Simulation summary

[r2SCAN meta-GGA] BaSrAlVO6 in F-43m: volume = 11.4 Å³/atom
[r2SCAN meta-GGA] FeCrO3 in R-3: formation energy = -2.05 eV per atom
[r2SCAN meta-GGA] ZrIrBe in P-62m: formation energy = -0.65 eV per atom
[r2SCAN+rVV10] HgSe3S3 in P-1: formation energy = 0.04 eV per atom
[r2SCAN+rVV10] NaTbSe2 in R-3m (remark: 4f moments left out): magnetic moment = 0.00 Bohr magnetons per atom
[r2SCAN meta-GGA] Re3B in Cmcm, non-spin-polarized: formation energy = -0.23 eV per atom
[r2SCAN meta-GGA] Ti4MoB2As in I4/mcm: calculated band-gap energy = 0.00 eV
[r2SCAN meta-GGA] Tl2MgF4 in I4/mmm: density = 7.40 g/cm³, energy relative to the most stable decomposition products = -6 meV atom⁻¹, cohesive energy Ec = 4.08 eV per atom